First-principles data

BaYIn2 [No. 123], (110)-oriented surface, 11.0 Å thin film; r2SCAN+SOC; γ_surf 0.6 J/m²
Tl2PtCl4Br2 [No. 139], (101)-oriented surface, 5.7 Å thin film; HSE06+BSE; binding energy of the first direct exciton 2.086 eV; optical gap (lowest bright exciton) 2.552 eV
Y4SbBi3 [No. 13]; HSE06 (remark: doubtful); density of states within about 0.4 eV of the Fermi energy 0.097 states/eV per atom
SrFeRhAs2 [I-4m2]; PET-OMat-S (machine-learned potential); volume per atom 20 Å3/atom